formula, space group, system, functional, remark, calculated band gap [eV], experimental value
In5P2Sb3, No. 71, -, HSE, -, 0.00, -
alpha-quartz SiO2, P3221, "(0001) surface, 5.5 Å film", HSE06@PBE, -, 5.50, "bulk SiO2 (quartz, P3121): band gap 9.0 eV (approximate)"
Sc4RhGa3, No. 123, "(1 1 0)-oriented surface, 4.7-Å-thick slab", HSE, -, 0.00, -
WMoSi2C4, No. 156, "(11-20)-oriented surface, 7.7-Å-thick slab", r²SCAN, -, 0.16, -
CoAuSn6, No. 148, -, HSE, -, 0.00, -
Zn2CuAg, Imma, -, HSE, -, 0.00, -
Ti2NbAl3, No. 65, "(0 1 0)-oriented surface, 11.9-Å-thick slab", r²SCAN, -, 0.00, -
RhCu2In, I-4m2, "(100) surface, 7.8 Å film", r2SCAN+SOC, -, 0.00, -
CsVS3, -, "(100)-cut slab, ~10 Å thick, indexed on the ordered crystal's axes, outermost S replaced by Se", LDA, -, 0.28, -
Ba7Sr4Ca, No. 164, "(10-10)-oriented surface, 5.8-Å-thick slab", HSE03, -, 0.00, -
ferric arsenate (FeAsO4), No. 31, "(1 0 0)-oriented surface, 5.8-Å-thick slab", r²SCAN, not the ground state, 1.11, -
CoPt2Ni3, No. 8, "(0 1 0)-oriented surface, 6.6-Å-thick slab", HSE, -, 0.00, -
InGa4BP6, No. 8, -, r²SCAN, -, 0.83, -
LaScV2O8, No. 119, -, r2SCANh, -, 4.06, -
PdAgZn2, Fm-3m, -, HISS, -, 0.00, -
CdO, Pm-3n, "(111) surface, 7.2 Å film", HSE, -, 2.26, bulk CdO (Fm-3m): optical gap 2.3 eV (direct)